Calculated properties

Task: estimate the HSE result for PtCu3 intermetallic (space group Pm-3m) (+3% uniaxial strain along [110]).
Answer: lowest q = 0 optical phonon frequency ν_opt (minus sign if imaginary) 129.3 cm⁻¹

Task: estimate the GGA-PBEsol result for Pb5C4Ge (space group I-4).
Answer: lowest q = 0 optical phonon frequency ν_opt (minus sign if imaginary) 59.12 cm⁻¹

Q: What does GGA-PBEsol give for MgBi2O6 (magnesium bismuth oxide) (space group P4_2/mnm) (+1% biaxial strain in the (001) plane)?
A: The lowest q = 0 optical phonon frequency ν_opt (minus sign if imaginary) is 64.79 cm⁻¹.

Q: What does MACE-MPA-0 (machine-learned potential) give for ScAgZnAl intermetallic (space group F-43m) (+2% biaxial strain in the (001) plane)?
A: The lowest q = 0 optical phonon frequency ν_opt (minus sign if imaginary) is 109.2 cm⁻¹.

Task: estimate the GGA-PBEsol result for Li2SrCaAs2 (lithium strontium calcium arsenide) (space group P-3m1).
Answer: lowest q = 0 optical phonon frequency ν_opt (minus sign if imaginary) 82.09 cm⁻¹

Task: estimate the PET-MAD-S 1.6 (machine-learned potential) result for SrLaAg2As2 (space group P-3m1).
Answer: lowest q = 0 optical phonon frequency ν_opt (minus sign if imaginary) 67.25 cm⁻¹

Task: estimate the r²SCAN result for Ga4AlP2As3 (space group R3m).
Answer: lowest q = 0 optical phonon frequency ν_opt (minus sign if imaginary) 48.64 cm⁻¹

Task: estimate the HSE result for Bi2Ti4O11 (space group C2/m) (+1% uniaxial strain along [010]).
Answer: lowest q = 0 optical phonon frequency ν_opt (minus sign if imaginary) -71.73 cm⁻¹